Simulation summary

Cd9SnSe8 (R3m, No. 160), long dopant–dopant distance; HSE06 hybrid DFT (remark: doubtful: it includes the strain energy of another functional's geometry); interaction energy of the pair (negative for attraction) -0.389 eV
TiMnO4 (P2/c, No. 13), neutral manganese-on-titanium antisite, 24-atom supercell; DFT-LDA (remark: not the ground state); calculated widest gap near the Fermi level 0.310 eV; calculated gap between filled and empty levels 0.310 eV
VNiGa (I4mm, No. 107); HSE06 hybrid DFT; calculated band gap 0.00 eV
Ta2WCo9, (0001)-oriented slab, slab thickness ca. 12 Å, Miller indices {111} in the underlying cubic lattice, Ir substitution at the outermost Co positions; DFT-LDA; work function 5.05 eV
TlIO4 (thallium periodate) (I4_1/a, No. 88), (100) surface, thickness t = 8.8 Å; r2SCAN meta-GGA; electron affinity 4.96 eV
BaGdO2(11-20) slab (R-3m, No. 166), thickness t = 3.5 Å; MS1; magnetic moment 1.99 μB per atom
Bi2SeO6 (Ccce), (110) surface, 5.3 Å film; r2SCAN meta-GGA; surface energy 0.24 J/m²
Cu2Ni3Sn2 (Cm, No. 8); MACE-MPA-0 (machine-learned potential); lowest optical phonon at the zone centre (negative if imaginary) 48.38 cm⁻¹